Computed values

Within r²SCAN+D3(BJ), strontium scandate (space group C2/m, no. 12) is found to have an energy of formation of -3.51 eV/atom.
ordered Hg0.5Mg0.5S0.75Te0.25 (space group Cm, no. 8) was studied in PBEsol, where its energy of formation equals -0.66 eV/atom.
Within HSE06, Pd2Rh2Cu (space group Cmcm, no. 63) is found to have an energy of formation of 0.08 eV/atom.
Within PET-MAD-S 1.6 (machine-learned potential), Ta2NbMo3 (space group R-3m, no. 166) is found to have an energy of formation of -0.01 eV/atom.
Within HSE06, BeCu2SiTeSe3 (space group P1) (remark: doubtful: it includes the strain energy of another functional's geometry) is found to have an energy of formation of -0.48 eV/atom.
CaIn3 (space group Pm-3m) was studied in r²SCAN, where its energy of formation equals -0.40 eV/atom.
Within MS2, Pd2HfGe2 (space group I4/mmm) (remark: doubtful: it includes the strain energy of another functional's geometry) is found to have an energy of formation of -0.52 eV/atom.
KHSe (space group P21/m, no. 11) was studied in PBEsol, where its energy of formation equals -0.69 eV/atom. Experimentally, KHSe (R-3m) has a formation enthalpy of -35.9 kcal/mol (298 K).
Sc3ZnC (space group Cmcm, no. 63) was studied in r²SCAN, where its energy of formation equals -0.50 eV/atom.
Pt2Hg3Se2Te3 (space group C2/m, no. 12) was studied in PET-OMat-S (machine-learned potential), where its energy of formation equals -0.16 eV/atom.
RbH2I (space group Pmmn, no. 59) was studied in rev-vdW-DF2, where its energy of formation equals -0.85 eV/atom.
Within PET-OMat-S (machine-learned potential), Au2CuPbSe4 (space group I-42m, no. 121) is found to have an energy of formation of -0.10 eV/atom.
Within PBEsol, ScTaP2 (space group P4/mmm, no. 123) is found to have an energy of formation of -1.04 eV/atom.
Within PBEsol, ordered CuBa0.5Sr0.25Ca0.25Bi (space group C2/m, no. 12) is found to have an energy of formation of -0.53 eV/atom.
Within r²SCAN, Mn4GaPb3 (space group R3, no. 146) is found to have an energy of formation of 0.19 eV/atom.
CoRuNi2 (space group Pmm2, no. 25) (ordered variant in Pmm2) was studied in PBEsol, where its energy of formation equals 0.10 eV/atom.
TaCo5Al4 (space group P4/mmm, no. 123) was studied in OFR2 (remark: doubtful: it includes the strain energy of another functional's geometry), where its energy of formation equals -0.52 eV/atom.
Within HSE06, Ba2SnBi2 (space group Cmc21, no. 36) is found to have an energy of formation of -0.82 eV/atom.
W2FeB2 (space group P4/mbm, no. 127) was studied in LDA (remark: doubtful: it includes the strain energy of another functional's geometry), where its energy of formation equals -0.45 eV/atom.
Within rev-vdW-DF2, calcium disulfide (space group Pa-3, no. 205) is found to have an energy of formation of -1.52 eV/atom.
Ag2As2SeS (space group Pc) was studied in LDA (remark: doubtful: it includes the strain energy of another functional's geometry), where its energy of formation equals 0.00 eV/atom.
Within r²SCAN, Sc3CoAg2 (space group Cmmm, no. 65) is found to have an energy of formation of -0.25 eV/atom.
Within r²SCAN+rVV10, ordered Ta0.5Nb0.5Pt2 (space group P-3m1, no. 164) (remark: doubtful: it includes the strain energy of another functional's geometry) is found to have an energy of formation of -0.25 eV/atom.
Ge3Se2Te (space group P2/m, no. 10) was studied in r²SCAN, where its energy of formation equals -0.07 eV/atom.
ScAgZn2 (space group Fm-3m) was studied in MS0, where its energy of formation equals -0.34 eV/atom.
Within HSE06, Sn2TeO5 (space group P-421c, no. 114) is found to have an energy of formation of -0.96 eV/atom.
NbNiSi (space group Imma, no. 74) was studied in vdW-DF-cx (remark: doubtful: it includes the strain energy of another functional's geometry), where its energy of formation equals -0.69 eV/atom.
Within PBEsol, NaRhF6 (space group R-3, no. 148) is found to have an energy of formation of -1.77 eV/atom.
Pt3Se4 (space group R-3m) was studied in TM (remark: doubtful: it includes the strain energy of another functional's geometry), where its energy of formation equals -0.29 eV/atom.
Within r²SCAN, TaMo2CN2 (space group P3m1) is found to have an energy of formation of -0.62 eV/atom.
NbCo5 (space group Cmmm) (spins ferromagnetic) was studied in MS-PBEl (remark: doubtful: it includes the strain energy of another functional's geometry), where its energy of formation equals -0.06 eV/atom.
ZrCoSn (space group P-62m) was studied in PBEsol, where its energy of formation equals -0.56 eV/atom.